First-principles data

PET-OMat-S (machine-learned potential) gives Ni$_2$InSb (P4/mmm) a lowest optical phonon at the zone centre (negative if imaginary) of -41.47 cm⁻¹. MACE-MPA-0 (machine-learned potential) predicts that WMo (Cmmm) (-2.4% (001) biaxial strain) has a lowest optical phonon at the zone centre (negative if imaginary) of 157.3 cm⁻¹. PBE+D3(BJ) predicts that MoSSe (P63mc) (+0.8% biaxial strain in the (0001) plane) has a lowest optical phonon at the zone centre (negative if imaginary) of 32.73 cm⁻¹. SCC-DFTB (tight binding) predicts that R8 Si (R$\bar{3}$) (pressurized to 7.5 GPa) has a lowest optical phonon at the zone centre (negative if imaginary) of 126.5 cm⁻¹. DFT (PBEsol) predicts that CuAu-ordered CuInSe$_2$ (-1% (001) biaxial strain) has a lowest optical phonon at the zone centre (negative if imaginary) of 50.44 cm⁻¹. GFN1-xTB (tight binding) gives GeSi$_{11}$ (C2) a lowest optical phonon at the zone centre (negative if imaginary) of 101.9 cm⁻¹. DFT (PBEsol) predicts that BeCd$_2$HgSe$_4$ (Pmm2) has a lowest optical phonon at the zone centre (negative if imaginary) of 25.64 cm⁻¹. DFT (PBE) predicts that 2H-CuGaO2 (P63/mmc) has a lowest optical phonon at the zone centre (negative if imaginary) of 50.77 cm⁻¹, a mean electronic relative permittivity of 5.797 and a long-wavelength refractive index (mean over directions) of 2.408.